DFT results

Task: estimate the DFT-PBE result for trigonal Sn3Cd3SSe5 in P3m1, #156.
Answer: calculated Eg (direct) 0.977 eV